Formula; Space group; Theory; AFQMC correction to the cohesive energy [eV/atom]
K3GaF6; Fm-3m, #225; AFQMC on cohesion (against r²SCAN); 0.00
BiScO3; R3c; AFQMC on cohesion (against r²SCAN); 0.01